Simulation summary

formula	space group	case	method	remark	result
anatase TiO2	I41/amd	N on O's site, net spin 1 μB at charge +2 and 0 μB at charge +1, in a metastable form at charge +2	HISS	one charge is never the lowest (negative U); this method missed its lab check	double donor level (2+/+) above Ev 3.05 eV; double donor level (2+/+) below Ec 1.41 eV
gaseous Mo(CO)5(PMe3)	-	name: pentacarbonyl(trimethylphosphine)molybdenum	binary-encounter-Bethe (BEB) theory on G0W0 levels//ωB97X-D3(BJ)	not checked against measurements	peak electron-impact total ionization cross section (TICS) 34.8 Å²; electron energy at the ionization cross section maximum 79 eV